Computed values

Ca6HfO8 (Fm-3m)
functional: DFT (r2SCAN)
mean longitudinal polar phonon: 71 meV

Pr3WO6Cl3 (P63/m)
functional: DFT (r2SCAN)
mean longitudinal polar phonon: 51 meV

CaLa₂B₁₀O₁₉ (C2)
functional: DFT (r2SCAN)
mean longitudinal polar phonon: 69 meV

AgZn₂BO₄ (I4̄2m)
functional: DFT (r2SCAN)
mean longitudinal polar phonon: 66 meV

GaAl3N4 (Cm)
functional: DFT (r2SCAN)
mean longitudinal polar phonon: 107 meV

Y₃Au₃Sb₄ (I4̄3d)
functional: DFT (r2SCAN)
mean longitudinal polar phonon: 15 meV

Al2TiO5 (Cmc21)
functional: DFT (r2SCAN)
mean longitudinal polar phonon: 89 meV

GaGeSe (R3̄m)
functional: r2SCAN+rVV10 and r2SCAN
mean longitudinal polar phonon: 28 meV

Zn2PN3 (Cmc21)
functional: DFT (r2SCAN)
mean longitudinal polar phonon: 83 meV

InSiTe₃ (C2/m)
functional: r2SCAN+rVV10 and r2SCAN
mean longitudinal polar phonon: 17 meV

rock-salt CsH (Fm3̄m)
functional: r2SCAN+rVV10 and r2SCAN
mean longitudinal polar phonon: 90 meV

Na₂ZnS₂ (Ibam)
functional: DFT (r2SCAN)
mean longitudinal polar phonon: 32 meV

Ba3InS4Cl (I4/mcm)
functional: r2SCAN+rVV10 and r2SCAN
mean longitudinal polar phonon: 24 meV

Hf₃N₄ (R3̄m)
functional: DFT (r2SCAN)
mean longitudinal polar phonon: 68 meV

OsTe₂ (Pnnm)
functional: DFT (r2SCAN)
mean longitudinal polar phonon: 26 meV

BaSr₂(PO₄)₂ (R3̄m)
functional: DFT (r2SCAN)
mean longitudinal polar phonon: 47 meV